Simulation summary

| Formula | Case | Method | Remark | Average interatomic distance in the bonds that stretch [angstrom] | Cartesian force constant of the bonded pair projected onto the bond axis [eV/Å²] | Band composition (share of the assigned motion) [%] |
|---|---|---|---|---|---|---|
| OH-terminated amorphous SiO2 (4.1 OH nm⁻²) | band of the Si-O stretch of OH bonded to Si (mixed with the bend of OH bonded to Si; motion of the slab's own bonds; the lower in wavenumber of 2 such; one mode per cell) at the reacting site after the step O-H* + SiCl4 → O-SiCl3* + HCl, 1.5 nm² cell | r²SCAN+rVV10 | one small patch, and a learned potential made the glass; the product may have lower forms | 1.630 | 26.0 | 48 |